## amorphous indium gallium zinc oxide with an atomic ratio of In:Ga:Zn = 5:1:6, O atom (of those within 4 Å) whose 1s level changes most at an O vacancy (charge +2)
HSE06 ΔSCF on r²SCAN geometries results
remark: not checked against measurements; a learned potential made the glass; without the cell's charged background, about 0.2 eV higher per unit of positive charge; some sites aren't minima in HSE06; some sites include a lasting rearrangement of the glass
average O 1s binding energy shift of 28 sites with respect to the O average in the defect-free film: 0.44 eV
O 1s binding energy minus its mean over O atoms in the defect-free film, lowest of 28 sites: -0.91 eV
O 1s BE shift vs. the defect-free film's O mean (highest of 28 sites): 1.37 eV
O 1s core-level binding energy shift relative to the O average in the defect-free film, averaged over the 3 sites bonded to 2 In and 1 Zn: 0.16 eV
mean O 1s core-level binding-energy shift over the 3 sites bonded to 4 In (relative to the O mean in the defect-free film): 0.44 eV
average O 1s binding energy shift of the 5 O atoms coordinated by 1 In, 1 Ga and 2 Zn, with respect to the O average in the defect-free film: 0.69 eV

## uncovered (110) face of molybdenum, O atom (in C11H10Co2O5; bonded to C) of the adsorbed product of the step CCTBA → CO* + C11H10Co2O5* (CCTBA dissociates at its Co-C bond), θ = 0.89 nm⁻²
r²SCAN ΔSCF on r²SCAN+rVV10 geometries results
remark: not checked against measurements; the product may have lower forms; a charge-transfer final state, so the main line may lie higher
ΔE_B(O 1s) + Φ(adsorbate-free surface), relative to gaseous Co2(CO)6(HC≡CtBu), O bonded to C: -2.16 eV
final-state (screening) part of the O 1s shift (relative to O bonded to C in gaseous CCTBA, after adding the adsorbate-free surface's work function): -2.05 eV

## amorphous indium gallium zinc oxide with an atomic ratio of In:Ga:Zn = 2:1:2, O atom (neighbours Ga at 1.87 Å (which has 4 O), Zn at 2.01 Å (5 O), In at 2.16 Å (5 O); 2.61 Å from the defect) at interstitial H (charge -1; as H on metal; nearest metals Zn at 1.6 Å, Ga at 1.8 Å, In at 2.8 Å, In at 3.1 Å and In at 3.3 Å)
LAK ΔSCF on r²SCAN geometries results
remark: not checked against measurements; a learned potential made the glass; usually not the lowest form at this charge; without the cell's charged background, about 0.2 eV higher per unit of positive charge
oxygen 1s core-level binding energy minus its mean value in the film without defects: -0.82 eV

## amorphous indium gallium zinc oxide with an atomic ratio of In:Ga:Zn = 1:4:1, O atom (neighbours Ga at 1.88 Å (which has 4 O), Ga at 1.90 Å (4 O), Ga at 1.95 Å (2 O); 3.16 Å from the defect) at an O vacancy holding one H (charge -1; as H on metal; the missing O was bonded to 3 Ga; nearest metals Ga at 1.5 Å, Ga at 2.1 Å, Ga at 2.4 Å, Ga at 3.7 Å and Ga at 3.8 Å)
HSE06 ΔSCF on r²SCAN geometries results
remark: not checked against measurements; a learned potential made the glass; metals trap two of the electrons, and in HSE06 such forms are almost never as stable as charge +1; without the cell's charged background, about 0.2 eV higher per unit of positive charge
oxygen 1s core-level binding energy minus its mean value in the film without defects: 0.16 eV

## monoclinic ZrO2, point defect Ag_Zr, charge +1, atom: O with 3 Zr at 2.07 to 2.14 Å, 2.8 Å from the defect
HSE06 ΔSCF on r²SCAN geometries results
remark: such values missed their lab check; metastable, as the same atoms form a lower defect; the ground state's spin is unsure
O 1s core-level shift relative to the same site in the perfect crystal: -0.49 eV
O 1s BE shift referenced to the mean over O sites in the pristine host: -0.24 eV

## bixbyite-phase Y2O3(111) after hydroxylation, with 3.1 OH/nm² in bridging positions, O atom (in CH3O3S; bonded to S, and to Y of the surface; one of 3 alike) of the adsorbed product of the step OH* + MeSO3H → O3SMe* + H2O, θ = 0.52 nm⁻²
PBEsol ΔSCF on r²SCAN+rVV10 geometries results
remark: not checked against measurements; the product may have lower forms
core-level shift (CLS) of O 1s with respect to O bound to S in the free methanesulfonic acid molecule: -1.76 eV

## cubic In2O3, (F_i + Hf_In) complex, charge 0, on the In site with 6 O at 2.13 to 2.23 Å, atom: O with 1 Hf at 2.06 Å, 3 In at 2.08 to 2.62 Å and 1 F at 2.38 Å, 2.1 Å from the defect
PBEsol ΔSCF on r²SCAN geometries results
remark: such values missed their lab check
O 1s core-level binding energy shift from the defect-free crystal: -0.38 eV

## α-cristobalite SiO2(101) at a surface chlorine coverage of 4.9 nm⁻², O atom (in O3; bonded to O, and to Cl of the surface) of reacted O3 (turned into ClO3 (with Cl from the slab, on Si)), θ = 0.61 nm⁻²
HSE06 ΔSCF on r²SCAN+rVV10 geometries results
remark: not checked against measurements; other products may be lower; less sure, as electrons probably drifted into a level that the hole pulls down
O 1s binding energy shift relative to O bonded to O in gas-phase O3: -0.41 eV

## HfO2/SiO2 on Si(001), O atom (bonded to 3 Hf at 2.03 to 2.16 Å; 2.5 Å from the defect's centre; 3.4 Å into the amorphous HfO2 from the SiO2/HfO2 interface nearest the channel's upper face) at an O vacancy (charge 0; 2.7 Å into the amorphous HfO2 from the SiO2/HfO2 interface nearest the channel's upper face) in a stack
r²SCAN ΔSCF on HSE06 geometries results
remark: atoms' shifts narrowly missed their lab check; one small model of the interface
change in the same atom's O 1s binding energy on introducing the defect: 0.00 eV

## zinc-blende GaP (F-43m), Cd on Ga's site next to O on P's site, charge -2, atom: O with 2 Ga at 1.87 Å and 1 Cd at 2.32 Å, part of the defect
r²SCAN ΔSCF results
remark: such values missed their lab check; one k-point can split like atoms by about 0.3 eV
O 1s core-level binding energy shift relative to substitutional O on the P site in charge state +1: -2.11 eV
O 1s initial-state CLS vs. O_P (q = +1): -2.27 eV
core-hole screening contribution to the O 1s binding-energy shift with respect to substitutional O_P with charge +1: 0.16 eV

## bare Al(111), O atom (bonded to H and C, and to Al of the surface) of intact adsorbed iPrOH, coverage 0.91 per nm²
PBEsol ΔSCF on r²SCAN+rVV10 geometries results
remark: not checked against measurements
core-level O 1s binding-energy shift (relative to O bonded to H and C in gaseous iPrOH, after adding the adsorbate-free surface's work function): -0.42 eV

## SiO2 on Si(001) under 1.5% biaxial compression, O atom (bonded to 2 Si at 1.64 to 1.68 Å with an angle of 135°; 3.0 Å from the defect's centre; 0.4 Å into the Si from the interface) at a Si vacancy (charge -1; spin moment 1 μB; 2.1 Å into the Si from the interface) in a stack
HSE06 ΔSCF results
remark: atoms' shifts narrowly missed their lab check; one small model of the interface; the mean of any spin-split line
change in the same atom's O 1s binding energy on introducing the defect: -0.75 eV